When SnSi3Ge4 [P3m1] is calculated with MS-PBEl, the density of states within about 0.2 eV of the Fermi energy is 0.078 states/eV per atom.
We ran PET-MAD-S 1.6+D3(BJ) (machine-learned potential) on BSi2P [I-42d] (+2.4% uniaxial strain along [100]) and found that its E(ε) − E(0) is 4.441 meV per atom and its uniaxial stress (+ tensile, − compressive) is 3.976 GPa.
When trigonal BaHMgP [P3m1] is calculated with mBEEF, the average volume per atom is 22 Å^3/atom.
When tetragonal Mg-La-Pd compound Mg₂La₂Pd [I4/mmm] (biaxially strained by -1.5% in the (001) plane) is calculated with HSEsol, the density of states within about 0.2 eV of the Fermi energy is 0.711 states/eV per atom and the average in-plane stress (tensile positive) is -0.920 GPa.
When Mg2Zn2S3Te [R3m] is calculated with DFT-HSE06, the calculated bandgap energy is 1.2 eV.
We ran HSE06+BSE on triclinic GeMg₄N₈Si₃ [P1] (+2.4% strain along the [010] axis, no transverse cell relaxation) and found that its n_BSE(589 nm) is 2.217.
When tetragonal lanthanum aluminum antimonide LaAl₂Sb [P4/mmm] (fixed LaSn₂Sb cell) is calculated with MS-B86bl, the density of states within about 0.2 eV of the Fermi energy is 0.590 states/eV per atom and the average band velocity magnitude at EF is 6.837 10⁵ m/s.
When HfSe2 [R-3m] (on the lattice of TiSe2) is calculated with rVV10 (remark: without LO-TO splitting), the highest phonon wavenumber at q = 0 (without LO–TO splitting) is 230 1/cm.